Calculated properties

[DD-RSH-CAM] ordered AlSb0.5As0.5 [P-4m2, No. 115], substitutional palladium impurity at the aluminum site, an ordered alloy: Pd–As nearest-neighbour bond length for charge -2 = 2.49 Å, distance of the Pd atom from the lattice site, charge -2 = 0.13 Å